First-principles data

Calculations on HfRh3 in Pm-3m with PBEsol yield a calculated energy gap of 0.00 eV. Experimentally, HfRh3 (Pm-3m) has a band gap of 0 eV (Cu3Au type, a metal, no gap).
With r2SCAN, we obtain for the (110) facet of tetragonal ZnNi2Mo in P4/mmm, no. 123 (5.6 Å thick film) a calculated energy gap of 0.00 eV.
With HSEsol, we obtain for orthorhombic Al3PtRhRu in Amm2, no. 38 a calculated energy gap of 0.00 eV.
With MS0, we obtain for the (100) surface of CuGa2AsTe2 in I-4m2 (8.3 Å film) (remark: doubtful: the gap is so narrow that the bands may be crossed or inverted) a calculated energy gap of 0.05 eV.
With HSE06, we obtain for the (110) surface of Pd2In in C2/m (7.4 Å film) a calculated energy gap of 0.00 eV.
With HSE06, we obtain for the (0001) facet of hexagonal ZrSc3 in P63/mmc, no. 194 (10.1 Å thick film) a calculated energy gap of 0.00 eV.
With r2SCAN, we obtain for the (100) facet of tetragonal NiRhMg4 in I422, no. 97 (9.3 Å thick film) a calculated energy gap of 0.00 eV.
With r2SCAN, we obtain for tetragonal Al2ZrSi in I4/mmm, no. 139 a calculated energy gap of 0.00 eV.